Calculated properties

[DFT-PBEsol] monoclinic Co2InCu (Cm): mean distance from the In site to its 12 nearest neighbours = 2.677 Å
[DFT-PBEsol] monoclinic Ni4AgCuIn2 (Pm): mean distance from the In site to its 12 nearest neighbours = 2.694 Å